DFT results

Task: estimate the HSE06 with spin-orbit coupling result for TlBiP2S6 (P21).
Answer: Rashba parameter at the conduction band minimum (HSE06) 1.37 eV Å, uniaxial spin fraction at the CB edge (HSE06) 100 %, overall proportion of CBM spin polarization along one axis from HSE06 97 %, valley splitting Δ_v of the valence band edge at the HSE06 level 0.000 meV and offset of the smallest direct gap above the band gap from the HSE06 hybrid functional with spin-orbit interaction 0.10 eV

Task: estimate the DFT (PBEsol) result for Li3P2 (Immm).
Answer: D_calc 1.86 g/cm3 and Fermi-level density of states 0.21 per eV per atom

Q: What does r2SCAN meta-GGA give for orthorhombic Y5AlGe2 (No. 63)?
A: The formation energy is -0.74 eV atom⁻¹.

Q: What does r2SCAN+D4 give for Ho(NO3)3 (P21/c) (remark: without LO-TO splitting)?
A: The ω_max(Γ) is 1598 cm-1.